We ran our DFT code (LDA) on Al2In2PAs3 on Al3InAs2Sb2 at −2% strain, anion first (remark: positive if it keeps its carrier in the second material) and found that its valence band offset is 0.292 eV and its conduction band offset is -0.120 eV.

When cation-first AlP/SiGe3 at −0.5% strain with As–Zn pairs is calculated with our DFT code (PBE) (remark: positive if it keeps its carrier in the second material), the valence band offset is 0.849 eV and the conduction band offset is 0.325 eV.

We ran VASP (PBE) on the Si3Ge/Si heterojunction with Al–P atom pairs and +1.5% strain in the Si (remark: positive if it keeps its carrier in the second material) and found that its valence band offset is 0.563 eV and its conduction band offset is -0.529 eV.

When AlIn3PAs3 on AlIn3As4 at +0.25% strain, cation first, with Ge–Ge pairs is calculated with HSE06 with PBE spin-orbit shift and PBE potential alignment (remark: positive if it keeps its carrier in the second material), the valence band offset is 0.400 eV and the conduction band offset is -0.233 eV.

When the cation-first junction between Al3InAs2Sb2 and underlying GaSb held at +0% strain is calculated with VASP (LAK) (remark: positive if it keeps its carrier in the second material), the valence band offset is 0.521 eV and the conduction band offset is -0.0412 eV.

When InP on GaIn3As4 at +0% strain, cation first is calculated with our DFT code (PBE) (remark: positive if it keeps its carrier in the second material), the valence band offset is 0.260 eV and the conduction band offset is 0.496 eV.

When AlSb on In2PAs at −0.5% strain, cation first is calculated with VASP (LAK) (remark: positive if it keeps its carrier in the second material), the valence band offset is -0.623 eV and the conduction band offset is 0.680 eV.

When cation-first GaP/Si7Ge at +2.2% strain with Ga–Si pairs is calculated with our DFT code (r²SCAN) (remark: positive if it keeps its carrier in the second material), the valence band offset is 1.17 eV and the conduction band offset is -0.139 eV.

When the cation-first junction between MgZn3Se4 and underlying Ga3InAs4 held at +0.32% strain is calculated with our DFT code (LDA) (remark: positive if it keeps its carrier in the second material), the valence band offset is 1.22 eV and the conduction band offset is 0.132 eV.

When cation-first Mg2Cd2Se3Te/In2PAs at −0.6% strain with As–Be pairs is calculated with VASP (PBE) (remark: positive if it keeps its carrier in the second material), the valence band offset is 0.929 eV and the conduction band offset is 0.127 eV.

When the Ga2In2PAs3-on-Ga2AsSb stack (Ga2AsSb strain −1%, anion-first sequence) is calculated with VASP (LAK) (remark: positive if it keeps its carrier in the second material), the valence band offset is 0.505 eV and the conduction band offset is -0.0126 eV.

When the cation-first junction between MgCdSe2 and underlying In2PAs held at +1.5% strain is calculated with our DFT code (PBE) (remark: positive if it keeps its carrier in the second material), the valence band offset is 1.25 eV.

We ran VASP (PBE) on InP on InAs at −2% strain, cation first (remark: positive if it keeps its carrier in the second material) and found that its valence band offset is 0.379 eV and its conduction band offset is 0.510 eV.

We ran VASP (PBE) on homoepitaxial Ge on Ge (strain +1%, Al–P pairs inserted) (remark: positive if it keeps its carrier in the second material) and found that its valence band offset is 0.462 eV and its conduction band offset is -0.462 eV.

We ran HSE06 with PBE spin-orbit shift and PBE potential alignment on GaInP2 on Ga4PAs3 at +2.25% strain, cation first (remark: positive if it keeps its carrier in the second material) and found that its valence band offset is 0.264 eV and its conduction band offset is 0.122 eV.

When the cation-first junction between InP and underlying GaInAs2 held at +0% strain is calculated with our DFT code (PBE) (remark: positive if it keeps its carrier in the second material), the valence band offset is 0.411 eV and the conduction band offset is 0.429 eV.

We ran HSE06 with PBE spin-orbit shift and PBE potential alignment on the cation-first junction between InAs and underlying Ga2In2PAs3 held at +1.75% strain (remark: positive if it keeps its carrier in the second material) and found that its valence band offset is -0.0993 eV and its conduction band offset is -0.252 eV.

We ran our DFT code (r²SCAN) on the cation-first junction between GaInP2 and underlying Ga3InAs4 held at +0% strain (remark: positive if it keeps its carrier in the second material) and found that its valence band offset is 0.174 eV and its conduction band offset is 0.539 eV.

We ran HSE06 with PBE spin-orbit shift and PBE potential alignment on cation-first AlGaAsSb/Ga3InAs4 at +1% strain with Te–Zn pairs (remark: positive if it keeps its carrier in the second material) and found that its valence band offset is -0.702 eV and its conduction band offset is 0.834 eV.

We ran our DFT code (r²SCAN) on the Al4AsSb3-on-In2PAs stack (In2PAs strain +0.45%, anion-first sequence) (remark: positive if it keeps its carrier in the second material) and found that its valence band offset is -0.296 eV and its conduction band offset is 0.796 eV.

We ran our DFT code (PBE) on the cation-first junction between AlIn3PAs3 and underlying AlGaAsSb held at +0.95% strain (remark: positive if it keeps its carrier in the second material) and found that its valence band offset is 0.434 eV and its conduction band offset is -0.209 eV.

When the cation-first junction between AlAs and underlying InAs held at −0.5% strain is calculated with our DFT code (PBE) (remark: positive if it keeps its carrier in the second material), the valence band offset is 0.194 eV and the conduction band offset is 1.04 eV.

When the cation-first junction between InAs and underlying Ga2AsSb held at +1.5% strain is calculated with VASP (PBE) (remark: positive if it keeps its carrier in the second material), the valence band offset is 0.320 eV and the conduction band offset is -0.309 eV.

We ran VASP (PBE) on GaInAsSb on Ge7Sn at +1% strain, cation first (remark: positive if it keeps its carrier in the second material) and found that its valence band offset is 0.286 eV and its conduction band offset is -0.0776 eV.